Calculated properties

beta-trisilicon tetranitride, C$_{\mathrm{Si}}$–Ge$_{\mathrm{Si}}$ center, charge +1, spin 1/2, about C1 symmetry, nucleus: Si with 4 N at 1.72 to 1.74 Å, 3.34 Å from the atom with the most spin by DD-PBE0 on HSE06 geometries (remark: the isotropic part lacks core polarization) -> isotropic hyperfine interaction with the ²⁹Si nucleus 3.40 MHz, anisotropic ²⁹Si hyperfine constant b (A∥ = a + 2b) -0.61 MHz
NH$_{2}$/OH/NH-terminated a-Si$_{2}$N$_{2}$O (1.7, 3.4 and 3.4 groups/nm², respectively), etch step (*O)Si(OH)3 + H2O(g) → *OH + Si(OH)4(g) (H2O breaking the last Si-O back bond; once the site has reacted with 2 H2O), Si center with Si-O distances of 1.62, 1.63, 1.63 and 1.68 Å before reaction, 1.68 Å bond cleaved, 1.18 nm² simulation cell by transition-state theory on HSE06-D3(BJ)//r2SCAN+rVV10 (remark: r2SCAN+rVV10 missed its lab check on barriers; a higher saddle may lie on the way; its edge-sharing tetrahedra may be unusually reactive; one patch of a glass that a learned potential made; one site of one small amorphous model; the surface is metastable, as it has a lower form) -> log₁₀[r(1 Torr, 25 °C)/s⁻¹] for reaction from the gas phase (r per free site) -11.2, log₁₀[r(1 Torr, 250 °C)/s⁻¹] for reaction from the gas phase (r per free site) -5.5, log₁₀[r(1 Torr, 600 °C)/s⁻¹] for reaction from the gas phase (r per free site) -2.4, log10 of the rate constant in s⁻¹ for passage from the adsorbed state through the TS at 25 °C -9.9, log10 of the rate constant in s⁻¹ for passage from the adsorbed state through the TS at 250 °C -0.3, log10 of the rate constant in s⁻¹ for passage from the adsorbed state through the TS at 600 °C 4.8